Computed values

cadmium pyroborate (Pc) by r2SCAN meta-GGA -> net spin moment 0.00 μ_B/atom
LiCdP (Pnma) by r2SCAN meta-GGA -> net spin moment 0.00 μ_B/atom
Bi3O4F (P2/c) by r2SCAN meta-GGA -> net spin moment 0.00 μ_B/atom
Cs3VSe4 (I-43m) by r2SCAN meta-GGA -> net spin moment 0.00 μ_B/atom
Pb3W2Tc2O13 (Fmm2) by r2SCAN+U -> net spin moment 0.00 μ_B/atom
Ba2ScOsO6 (Cmcm) by r2SCAN meta-GGA -> net spin moment 0.30 μ_B/atom
GdIr3 (R-3m) by r2SCAN meta-GGA -> net spin moment 1.73 μ_B/atom
CoFeReO6 (P4_2nm) by r2SCAN+U -> net spin moment 0.00 μ_B/atom
Tl4Pb3Se5 (R-3m) by r2SCAN+rVV10 -> net spin moment 0.00 μ_B/atom
LiScS2 (P4/mmm) by r2SCAN meta-GGA -> net spin moment 0.00 μ_B/atom
Ni2ZnGe (Fm-3m) by r2SCAN meta-GGA -> net spin moment 0.00 μ_B/atom
RbK3Pt2C4 (P6_3mc) by r2SCAN meta-GGA -> net spin moment 0.00 μ_B/atom
NaBeH3 (Pnma) by r2SCAN meta-GGA -> net spin moment 0.00 μ_B/atom
GeSe2 (Fdd2) by r2SCAN+rVV10 -> net spin moment 0.00 μ_B/atom
Sm3Fe4ThO12 (Pm) by HSE06 hybrid DFT (remark: 4f moments left out) -> net spin moment 0.03 μ_B/atom
CsCoCl4 (P4/mmm) by r2SCAN+U+rVV10 -> net spin moment 0.33 μ_B/atom